Compound & System & Theory & Smallest Fe-Fe separation within the cluster [Å] & Minimum distance to surface Se atoms [Å] & Overall charge state of the cluster from Bader charge analysis [e] & Total Hirshfeld spin moment of the cluster [Bohr magnetons] & E$_{adh}$, frozen free-cluster reference (positive = bound) [eV] \\
\hline
Fe5 cluster adsorbed on monolayer WSe$_2$ & lowest-energy structure lying parallel to the surface & r²SCAN+rVV10 & 2.29 & 2.48 & 0.85 & 16.3 & 2.66 \\